First-principles data

Sr$_3$CaLi$_2$ in No. 123
functional: SevenNet-0 (machine-learned potential)
second-order elastic constant C$_{44}$: 7.46 GPa
ν (Hill average): 0.276
isotropic aggregate V$_P$: 3.016 km s⁻¹
polycrystalline shear wave velocity: 1.677 km s⁻¹
elastic-constant Debye temperature T$_D$: 160.4 K

YRhNiB$_2$C in No. 119
functional: DFT-HSE06
D(E) averaged from about 0.2 eV below to about 0.2 eV above E$_F$: 0.159 states/eV per atom

PtNi$_4$ in No. 87, uniaxially strained by -3% along [110]
functional: DFT-HSE06
mean atomic volume: 12.4 Å3/atom

VIrGe in No. 216
functional: DFT-PBEsol
G$_{VRH}$: 68.15 GPa
polycrystalline Young's modulus (Hill): 184.0 GPa
second-order elastic constant C$_{11}$: 270.8 GPa
second-order elastic constant C$_{12}$: 172.0 GPa
second-order elastic constant C$_{44}$: 84.53 GPa

SnZnSeTe in No. 6
functional: DFT-PBEsol
bulk modulus K: 22 GPa

Mn2CoZn in P4mm, -0.75% biaxial strain in the (100) plane
functional: PBEsol+DMFT
largest local d moment surviving at long times in the paramagnet: 3.484 Bohr magnetons
maximum short-time (τ = 0) d-shell moment: 3.633 Bohr magnetons

Zr$_6$GaSi in No. 200
functional: HISS
calculated bandgap: 0.00 eV

Ba$_2$SrZn$_2$ in No. 164
functional: HISS+SOC
mean atomic volume: 40.2 Å3/atom